First-principles data

With r2SCAN+rVV10, we obtain for TiNb₂ (P2₁/m, no. 11) a bulk elastic modulus of 154 GPa. Calculations on Pb3Hf2S7 (Cmc21) with r2SCAN+rVV10 yield a mean atomic volume of 24.4 Å3/atom. With HSEsol, we obtain for ZrAuIn (F-43m) a formation enthalpy of -0.61 eV atom⁻¹. Calculations on the (101) surface of SrIr2Sb2 (P4/nmm) with r2SCAN meta-GGA yield an electron work function of 3.19 eV. Calculations on ReTcB₄ (Pmma, no. 51) with Ziman's formula (on r2SCAN's electron-phonon coupling, with PBEsol's spin-orbit correction) yield a temperature coefficient of the phonon-limited resistivity at 300 K (r2SCAN, with any spin-orbit correction) of 0.468 % per K. Calculations on ScZr2N3 (Immm) with linear response in r2SCAN yield a λ_ep of 0.51. Calculations on AlSi₂Se₆ (I4̄2d, no. 122) with r2SCAN+rVV10 yield a bulk elastic modulus of 28 GPa. With r2SCAN+rVV10, from the Fermi surface, we obtain for InGa (P4/mmm) an average unscreened plasma frequency of 11.07 eV. With r2SCAN meta-GGA, we obtain for Ni5Cu2Be5Zn2 (Pmm2) a formation enthalpy of -0.34 eV atom⁻¹. With r2SCAN meta-GGA, we obtain for Li₂Ca₃NiO₆ (C2/m, no. 12) a ρ of 3.68 g/cm³, an energy above the convex hull of competing phases of 202 meV/atom and a cohesive energy per atom of 4.84 eV atom⁻¹. Calculations on Sr₃Cd₃Sb₄ (I4̄3d, no. 220) with r2SCANh yield a calculated electronic band gap of 1.14 eV. With r2SCAN meta-GGA, we obtain for Nb₃C₄ (Pm3̄m, no. 221) a bulk elastic modulus of 259 GPa. With Boltzmann equation in the hybrid HSE06, we obtain for CoGaO₃ (C2/m, no. 12) (temperature: 300) an orientationally averaged κ_ph at T = 300 K from the BTE with HSE06 force constants of 49.73 W/(m·K), a HSE06 lattice thermal conductivity along the least conductive direction at 300 K of 28.6 W/(m·K), a κ_L anisotropy (max/min) at 300 K from the HSE06 phonon BTE of 2.75, a mean relative phonon linewidth at 300 K (BTE, HSE06) of 0.49 % and a coherence (tunnelling) conductivity normalised to total κ_L at 300 K (HSE06 + BTE) of 0.32 %. With Boltzmann equation in PET-MAD, on a structure that the potential relaxed and DFT didn't, we obtain for MgTaCoPdSb₂ (I2₁2₁2₁, no. 24) (temperature: 300) a coherence fraction κ_C/κ_L at 300 K (MLIP, BTE) of 2.00 %, a Γ_4ph/Γ_total of heat-carrying modes (300 K, BTE, ML potential) of 3.0 %, a mean free path above which phonons carry half of the heat at 300 K (Boltzmann transport, machine-learned potential) of 69.6 nm, a BTE-calculated a-axis lattice thermal conductivity κ_L at T = 300 K using a machine learning potential (MLP) of 5.83 W/(m·K), a κ_lat along the b axis at 300 K from the phonon Boltzmann equation with a machine-learned potential of 6.38 W/(m·K) and a lattice contribution to the c-axis thermal conductivity at 300 K from Boltzmann transport theory with a machine learning potential (MLP) of 5.38 W/(m·K). With phonons at Γ and the response to a field (r2SCAN), we obtain for In2S3 (Fddd) (temperature: 300, bands: hse06, carriers: electrons, doping: 19) a static permittivity entered in the AMSET transport calculation of 24.6 and an effective polar optical phonon energy of 30 meV. Calculations on Li6Cd5SnSb4 (I-4) with r2SCAN meta-GGA yield a shear modulus μ of 26 GPa and a Young's modulus (Y) of 64 GPa. Calculations on Al₂Ti₂GeO₉ (C2/c, no. 15) with DD-RSH-CAM with spin-orbit coupling yield a calculated electronic band gap of 5.72 eV. With r2SCAN+rVV10, we obtain for ZnGa₂SiSb₄ (I4̄, no. 82) a formation enthalpy of -0.10 eV atom⁻¹. Calculations on BeGaAsTe (Pmn2₁, no. 31) with HSE06 with spin-orbit coupling where it matters, at 300 K yield a density of states effective mass for electrons m_de with the HSE06 hybrid functional of 0.39 mₑ. With r2SCAN+rVV10, we obtain for Ru₄GaGe₃ (Im3̄m, no. 229) a bulk elastic modulus of 242 GPa. Calculations on a (411)-oriented Dy₁₂Pb₃SnB₄ surface (Im3̄m, no. 229) with r2SCAN meta-GGA yield a surface energy per unit area of 1.37 J m⁻². With r2SCAN+U, we obtain for Ca4FeO5 (C2/m) a formation enthalpy of -2.89 eV atom⁻¹. With optB86b-vdW, we obtain for Ba₁₅O₁₄ (R3̄m, no. 166) a formation enthalpy of -2.65 eV atom⁻¹. With r2SCAN meta-GGA, we obtain for YAu2Si2 (I4/mmm) a formation enthalpy of -0.59 eV atom⁻¹. Calculations on Ba₃Be₄Si₄B₄O₂₁ (Pmn2₁, no. 31) with r2SCAN meta-GGA yield a ρ of 4.10 g/cm³ and a cohesive energy per atom of 6.47 eV atom⁻¹. With r2SCANh, we obtain for Co₃TiO₈ (P2₁/c, no. 14) a mean atomic volume of 8.9 Å3/atom. Calculations on TaSi₂ (I4/mmm, no. 139) with r2SCAN meta-GGA yield a ρ of 9.05 g/cm³, an energy above the convex hull of competing phases of 82 meV/atom, a cohesive energy per atom of 6.14 eV atom⁻¹ and a density of states at the Fermi energy of 0.26 per eV per atom. In experiments on TaSi2 (P6222), the density is 9.1 g/cm³ (ceramic, 298 K). Calculations on a (101̄0)-oriented Tl₄(TeO₃)₃ surface (R3, no. 146) with r2SCAN meta-GGA (remark: perhaps lowered by a distortion) yield a surface energy per unit area of 0.26 J m⁻². Calculations on MnFeNi₆ (P4/mmm, no. 123) with DFT (PBEsol) yield a mean current spin polarization ⟨P⟩ (e-ph scattering only) of 84 %, a largest phonon-limited transport spin polarisation along any direction of 85 %, a magnitude of the average transport spin polarization (electron–phonon scattering only) of 84 % and a lowest principal resistivity ρ_min at 300 K (phonon scattering only) of 2.98 micro-ohm cm. With r2SCAN meta-GGA, we obtain for the (21-30) surface of Sn3W2O9 (P63/m) a surface energy per unit area of 0.37 J m⁻². Calculations on CsZnInAs₂ (P4₂/mmc, no. 131) with HSE06+D3 yield a magnetic moment per atom of 0.00 Bohr magnetons per atom. Calculations on Al₄Zr₃O₁₂ (P4/nbm, no. 125) (temperature: 300) with HSE06 hybrid DFT yield a HSE06 lattice thermal conductivity κ_lat in the c direction at 300 K from the phonon Boltzmann equation of 7.04 W/(m·K).